{"formula": "aqueous Hf(OH)3-OHf(OH)3 + HF2⁻ reaction (Hf–O cleavage, HfO2 cluster model)", "case": "2 additional explicit H₂O, etchant at 1 mol L⁻¹, path starting with binding of the new group at the metal center", "xc": "ωB97M-V/SMD//B3LYP-D4", "remark": "this method missed its lab check; includes the metal's uptake of water; the metal may hold too few waters; forms with a further bridge, which can be much lower, were left out", "ΔE_elec of the reactant complex vs. separated reactants [kJ/mol]": -124.2, "electronic energy of transition state 1 (hafnium–fluorine bond formation) referenced to the infinitely separated reactants [kJ/mol]": -102.4, "relative electronic energy of IM1 with the bond uncleaved and a new non-water group on the metal center (separated reactants as zero) [kJ/mol]": -194.3, "ΔE_elec of the H-transfer transition state TS2 vs. separated reactants [kJ/mol]": -160.4, "electronic energy of the second intermediate (bond intact, new non-water ligand on the metal) relative to separated reactants [kJ/mol]": -193.8, "ΔE‡_elec (separated reactants → TS3, Hf–F bond formation) [kJ/mol]": -170.2}